First-principles data

1. Mo₃ReS₄Te₄ [Pm]: rev-vdW-DF2 average DOS within approximately ±0.4 eV of the Fermi level 0.361 states/eV per atom
2. Co₃Ni₅B₄ [Amm2]: SCAN average DOS within approximately ±0.4 eV of the Fermi level 0.643 states/eV per atom, spin polarization near EF -40.51 %, largest atomic spin magnetic moment 1.397 μ_B
3. Hf₄Co₇Ge₆ [Im3̄m], strained +1.5% in shear between [110] and [001]: DFT (PBEsol) average DOS within approximately ±0.4 eV of the Fermi level 0.443 states/eV per atom, total energy per atom referenced to zero strain 1.257 meV atom⁻¹, τ 1.977 GPa
4. RuCoNi₂Si₈ [Cmmm], (001) biaxial strain, ε = +2.25%: RPBE average DOS within approximately ±0.4 eV of the Fermi level 0.280 states/eV per atom
5. Zr10AlGaPb6 [P-31m]: LAK average DOS within approximately ±0.4 eV of the Fermi level 0.558 states/eV per atom
6. Mo3P [I-42m], -0.5% biaxial strain in the (001) plane: DFT (PBE) average DOS within approximately ±0.4 eV of the Fermi level 0.707 states/eV per atom, total energy per atom referenced to zero strain 1.058 meV atom⁻¹, average in-plane normal stress (+ tensile, − compressive) -2.152 GPa
7. VPt₂Si₃ [Pmc2₁], (001) biaxial strain, ε = +1.2%: TPSS average DOS within approximately ±0.4 eV of the Fermi level 0.365 states/eV per atom
8. Ta₂Al₃C₄ [P6₃/mmc], at p = 10 GPa: DFT (PBEsol) average DOS within approximately ±0.4 eV of the Fermi level 0.135 states/eV per atom
9. WVO₄ [Cmmm], ferromagnetic order: TPSS average DOS within approximately ±0.4 eV of the Fermi level 0.385 states/eV per atom, spin polarization near EF 55.88 %, largest atomic spin magnetic moment 1.434 μ_B
10. Pt₃Pd₅Si₈ [Cm]: DFT (PBE) average DOS within approximately ±0.4 eV of the Fermi level 0.263 states/eV per atom
11. SbBr4 [Imma], on the lattice of SbI4: r²SCAN+rVV10 average DOS within approximately ±0.4 eV of the Fermi level 0.529 states/eV per atom
12. δ-MoN [P6₃mc]: r²SCAN+rVV10 average DOS within approximately ±0.4 eV of the Fermi level 0.375 states/eV per atom
13. La₄C₂N₅ [C2/m]: DFT (PBE) average DOS within approximately ±0.4 eV of the Fermi level 0.261 states/eV per atom
14. Sr₂CaTa₃O₉ [P4/mmm]: LAK (remark: doubtful) average DOS within approximately ±0.4 eV of the Fermi level 0.225 states/eV per atom
15. Ba₃TaTi₂O₉ [P4/mmm], (001) biaxial strain, ε = +2%: WC average DOS within approximately ±0.4 eV of the Fermi level 0.193 states/eV per atom
16. HfPdPb [Cmcm], at 10 GPa: r2SCAN meta-GGA (remark: doubtful: the average over energy may be far from the value at the Fermi level itself, and can even change the other way) average DOS within approximately ±0.4 eV of the Fermi level 0.541 states/eV per atom
17. HfZr₆TiN₈ [P2/m], under uniaxial strain of +3% in the [010] direction: DFT (PBEsol) average DOS within approximately ±0.4 eV of the Fermi level 0.338 states/eV per atom, total energy per atom referenced to zero strain 11.06 meV atom⁻¹, uniaxial stress (tension positive) 10.22 GPa
18. NaSb3O9 [P6/mmm], +1% biaxial strain in the (0001) plane: DFT-LDA (remark: doubtful) average DOS within approximately ±0.4 eV of the Fermi level 0.519 states/eV per atom
19. K₃SbBi₂O₉ [P4/mmm]: DFT (PBEsol) (remark: doubtful) average DOS within approximately ±0.4 eV of the Fermi level 0.227 states/eV per atom
20. Ta₃Fe₃S₈ [R3̄m], keeping the Ru₃Fe₃S₈ lattice: DFT (PBE) (remark: doubtful) average DOS within approximately ±0.4 eV of the Fermi level 0.690 states/eV per atom, spin polarization near EF -29.72 %, largest atomic spin magnetic moment 1.865 μ_B
21. ZrTaNbN3 [Amm2], -1.5% uniaxial strain along [100]: DFT (PBEsol) average DOS within approximately ±0.4 eV of the Fermi level 0.322 states/eV per atom, total energy per atom referenced to zero strain 4.297 meV atom⁻¹, uniaxial stress (tension positive) -8.049 GPa
22. Li₄Sr [P6₃/mmc], under uniaxial strain of -1.2% in the [0001] direction: DFT (PBE) average DOS within approximately ±0.4 eV of the Fermi level 0.635 states/eV per atom, total energy per atom referenced to zero strain 0.234 meV atom⁻¹, uniaxial stress (tension positive) -0.264 GPa
23. W₃MoGeSi₇ [Amm2], (010) biaxial strain, ε = +3%: revTPSS average DOS within approximately ±0.4 eV of the Fermi level 0.180 states/eV per atom
24. CsSb₂Se₆ [Fd3̄m], keeping the CsW₂Se₆ lattice: DFT-LDA average DOS within approximately ±0.4 eV of the Fermi level 0.514 states/eV per atom